Calculated properties

crystal	symmetry	functional	result
Ga6AsP4Sb	P1	hybrid DFT (HSE06)	ρ 4.611 g/cm3; mean nearest-neighbour distance 2.351 Å; cell parameter a 6.850 Å; b-axis length 6.852 Å; cell length c 6.928 Å; P–neighbour distance averaged over the 4 closest atoms 2.368 Å
V3Pt5	Amm2	DFT (r2SCAN)	ρ 16.30 g/cm3; mean nearest-neighbour distance 2.675 Å; cell parameter a 4.423 Å; b-axis length 5.438 Å; cell length c 9.555 Å; Pt–neighbour distance averaged over the 12 closest atoms 2.732 Å
K4Bi3SbS4Se4	Cm	DFT-PBEsol	ρ 5.012 g/cm3; mean nearest-neighbour distance 2.891 Å; cell parameter a 14.41 Å; b-axis length 8.286 Å; cell length c 8.895 Å; lattice parameter β (conventional cell) 122.7 degrees
HfTaNb2Ni4Si8	I4mm	DFT-PBEsol	ρ 7.597 g/cm3; mean nearest-neighbour distance 2.441 Å; cell parameter a 5.052 Å; cell length c 17.21 Å; Hf–neighbour distance averaged over the 12 closest atoms 2.764 Å; Ta–neighbour distance averaged over the 12 closest atoms 2.764 Å
Sc4SbS4	C2/m	DFT (r2SCAN)	ρ 3.650 g/cm3; mean nearest-neighbour distance 2.587 Å; cell parameter a 12.79 Å; b-axis length 3.772 Å; cell length c 9.402 Å; lattice parameter β (conventional cell) 120.4 degrees
Sc4CdAg	Cmmm	DFT (r2SCAN)	ρ 4.918 g/cm3; mean nearest-neighbour distance 3.019 Å; Cd–neighbour distance averaged over the 12 closest atoms 3.115 Å; Ag–neighbour distance averaged over the 12 closest atoms 3.115 Å
K2OsO2F4	C2/m	hybrid DFT (HSE06)	ρ 4.463 g/cm3; lattice parameter β (conventional cell) 92.88 degrees
Pu2ZnGa3	R-3m	DFT-PBEsol	ρ 11.60 g/cm3; mean nearest-neighbour distance 2.740 Å; cell parameter a 5.466 Å; cell length c 12.67 Å; Zn–neighbour distance averaged over the 6 closest atoms 2.635 Å; Ga–neighbour distance averaged over the 6 closest atoms 2.700 Å
ZnAl2Se2S2	P-42m	DFT-PBEsol	ρ 3.731 g/cm3; cell parameter a 5.285 Å; cell length c 10.88 Å; Al–neighbour distance averaged over the 4 closest atoms 2.343 Å
AlTaSe3S	C2/m	r2SCAN+D3(BJ)	ρ 5.878 g/cm3; mean nearest-neighbour distance 2.485 Å; cell parameter a 12.48 Å; b-axis length 7.006 Å; cell length c 7.440 Å; lattice parameter β (conventional cell) 124.1 degrees
Fe2RuB3	R32	DFT (r2SCAN)	ρ 7.744 g/cm3; mean nearest-neighbour distance 2.042 Å; cell parameter a 4.711 Å; cell length c 8.207 Å; Ru–neighbour distance averaged over the 6 closest atoms 2.111 Å; Fe–neighbour distance averaged over the 6 closest atoms 2.070 Å
Cs3RbBi4H4	P1	DFT-PBEsol	ρ 5.351 g/cm3; mean nearest-neighbour distance 2.235 Å; cell parameter a 7.311 Å; b-axis length 7.893 Å; cell length c 7.896 Å; Cs–neighbour distance averaged over the 3 closest atoms 3.150 Å
TaTiPtAl3	P63mc	DFT (r2SCAN)	ρ 9.061 g/cm3; mean nearest-neighbour distance 2.634 Å; cell parameter a 5.154 Å; cell length c 8.042 Å; Ta–neighbour distance averaged over the 16 closest atoms 3.008 Å; Ti–neighbour distance averaged over the 16 closest atoms 3.008 Å
MnReAl	I4mm	DFT (r2SCAN)	ρ 11.63 g/cm3; mean nearest-neighbour distance 2.496 Å; Mn–neighbour distance averaged over the 8 closest atoms 2.502 Å; Re–neighbour distance averaged over the 8 closest atoms 2.573 Å
LaY3Po4	Pm-3m	DFT (r2SCAN)	ρ 7.776 g/cm3; mean nearest-neighbour distance 3.212 Å; cell parameter a 6.424 Å; La–neighbour distance averaged over the 6 closest atoms 3.212 Å; Y–neighbour distance averaged over the 6 closest atoms 3.212 Å
NiAg5Au2In16	I222	DFT (r2SCAN)	ρ 8.941 g/cm3; mean nearest-neighbour distance 2.858 Å; Ag–neighbour distance averaged over the 10 closest atoms 2.936 Å; Ni–neighbour distance averaged over the 10 closest atoms 2.802 Å
Ti2RuFe2IrZnGa	I212121	DFT-PBEsol	ρ 10.16 g/cm3; mean nearest-neighbour distance 2.553 Å; cell parameter a 5.924 Å; b-axis length 5.924 Å; cell length c 11.84 Å; Ga–neighbour distance averaged over the 8 closest atoms 2.560 Å
HfTiVSi2Ge	Pmmn	DFT-PBEsol	ρ 7.512 g/cm3; mean nearest-neighbour distance 2.559 Å; cell parameter a 3.637 Å; b-axis length 4.401 Å; cell length c 11.22 Å; Ti–neighbour distance averaged over the 12 closest atoms 2.826 Å
Pb6HfO8	Fm-3m	hybrid DFT (HSE06)	ρ 9.540 g/cm3; mean nearest-neighbour distance 2.353 Å; cell parameter a 10.26 Å; Pb–neighbour distance averaged over the 6 closest atoms 2.590 Å
Li2TlICl2	I-42m	hybrid DFT (HSE06)	ρ 4.195 g/cm3; mean nearest-neighbour distance 2.620 Å; cell parameter a 5.815 Å; cell length c 19.48 Å; I–neighbour distance averaged over the 2 closest atoms 2.829 Å; Cl–neighbour distance averaged over the 2 closest atoms 2.371 Å
WSO2	P4/mmm	DFT (r2SCAN)	ρ 6.039 g/cm3; mean nearest-neighbour distance 2.014 Å; O–neighbour distance averaged over the 2 closest atoms 1.895 Å; S–neighbour distance averaged over the 2 closest atoms 2.372 Å
Hf2TaAg	Ama2	DFT (r2SCAN)	ρ 13.83 g/cm3; mean nearest-neighbour distance 2.750 Å; cell parameter a 5.386 Å; b-axis length 7.611 Å; cell length c 7.569 Å; Ta–neighbour distance averaged over the 14 closest atoms 3.116 Å
Sc2Pt2Se7	Fd-3m	DFT (r2SCAN)	ρ 6.998 g/cm3; mean nearest-neighbour distance 2.558 Å; cell parameter a 12.52 Å; Pt–neighbour distance averaged over the 6 closest atoms 2.500 Å
Pd5PtGe8	P2/m	DFT-PBEsol	ρ 9.024 g/cm3; mean nearest-neighbour distance 2.535 Å; cell parameter a 6.821 Å; b-axis length 3.925 Å; cell length c 9.270 Å; lattice parameter β (conventional cell) 104.1 degrees
CoPtNi3Cu2Al7	Amm2	DFT-PBEsol	ρ 7.138 g/cm3; mean nearest-neighbour distance 2.486 Å; cell parameter a 2.939 Å; b-axis length 4.103 Å; cell length c 28.79 Å; Co–neighbour distance averaged over the 8 closest atoms 2.479 Å
Al4GaNP4	Imm2	DFT (r2SCAN)	ρ 2.876 g/cm3; mean nearest-neighbour distance 2.187 Å; cell parameter a 3.738 Å; b-axis length 18.76 Å; cell length c 5.196 Å; nearest-neighbor distance averaged over Ga atoms 2.174 Å
La2Pt4AgGa3	P-4m2	DFT-PBEsol	ρ 11.86 g/cm3; mean nearest-neighbour distance 2.654 Å; Pt–neighbour distance averaged over the 4 closest atoms 2.583 Å
BaSrOsRhO6	R3	DFT (r2SCAN)	ρ 7.962 g/cm3; mean nearest-neighbour distance 2.105 Å; cell parameter a 5.695 Å; cell length c 13.68 Å; Sr–neighbour distance averaged over the 9 closest atoms 2.720 Å; Ba–neighbour distance averaged over the 9 closest atoms 2.760 Å
Ag2Al2TeSe3	C2	hybrid DFT (HSE06)	ρ 5.028 g/cm3; mean nearest-neighbour distance 2.494 Å; cell parameter a 12.67 Å; b-axis length 6.054 Å; cell length c 6.165 Å; lattice parameter β (conventional cell) 117.6 degrees
Sr5Nb3VO15	P3m1	hybrid DFT (HSE06)	ρ 5.398 g/cm3; mean nearest-neighbour distance 2.026 Å; cell parameter a 5.602 Å; cell length c 11.41 Å; Nb–neighbour distance averaged over the 3 closest atoms 1.889 Å; V–neighbour distance averaged over the 3 closest atoms 1.700 Å
WAu5ZnPd	Fmm2	DFT (r2SCAN)	ρ 16.81 g/cm3; mean nearest-neighbour distance 2.777 Å; Pd–neighbour distance averaged over the 12 closest atoms 2.858 Å; Zn–neighbour distance averaged over the 12 closest atoms 2.873 Å
Ca2LaInSe2S2	P2/m	DFT (r2SCAN)	ρ 4.255 g/cm3; mean nearest-neighbour distance 2.941 Å; cell parameter a 7.273 Å; b-axis length 4.234 Å; cell length c 7.440 Å; lattice parameter β (conventional cell) 108.7 degrees